First-principles data

* hexagonal lithium phosphide in P63/mmc, biaxial ε_∥ = +2%, (0001) plane: DFT (PBEsol) strain normal to the (0001) plane -0.114 %
* epsilon-dititanium nitride in P42/mnm: DFT (PBEsol) resistivity times mean free path, ρλ (along c) 7.452 10⁻¹⁶ Ω m²
* tetragonal Al2AsSb in P-4m2, biaxial ε_∥ = -1%, (001) plane: PBEsol+SOC energy relative to the unstrained cell 1.554 meV/atom, mean in-plane stress, positive in tension -0.946 GPa
* BeZnS2 in P-4m2: PET-OMAD-S (machine-learned potential) elastic constant C44 60.14 GPa, Poisson's ratio (Hill average) 0.270, longitudinal speed of sound in a polycrystal 6.465 km/s, transverse speed of sound in a polycrystal 3.631 km/s, elastic Debye temperature 471.8 K